First-principles data

With r2SCAN, we obtain for AlO3Y in R-3 a directionally averaged hole effective mass (harmonic mean) of 1.609 m_e.

Calculations on tetragonal perovskite O3PbTi (+3% uniaxial strain along [110]) with PBE yield a directionally averaged hole effective mass (harmonic mean) of 0.591 m_e, a strain energy of 6.195 meV/atom and a tension-positive uniaxial stress of 4.622 GPa.

With WC, we obtain for InGaAl2N4 in Pm (+2% biaxial strain in the (001) plane) a directionally averaged hole effective mass (harmonic mean) of 0.512 m_e.

With r2SCAN, we obtain for BaO9Pb2Ti3 in Cmmm a directionally averaged hole effective mass (harmonic mean) of 0.647 m_e.

With LDA, we obtain for SnGeO2 in P4/nmm (+1.6% biaxial strain in the (001) plane) a directionally averaged hole effective mass (harmonic mean) of 0.639 m_e, a strain energy of 5.094 meV/atom and an avg. in-plane stress (+ = tension) of 3.521 GPa.

With PBE+D3(BJ), we obtain for ordered GaTe0.25Se0.5S0.25 in P3m1 a directionally averaged hole effective mass (harmonic mean) of 0.339 m_e.

Calculations on CsKMgSe2 in P-4m2 (at 3 GPa) with r2SCAN (remark: doubtful) yield a directionally averaged hole effective mass (harmonic mean) of 1.296 m_e.

Calculations on ordered Sn0.5Ge0.5C in Cm (-0.5% biaxial strain in the (001) plane) with TASK yield a directionally averaged hole effective mass (harmonic mean) of 0.351 m_e.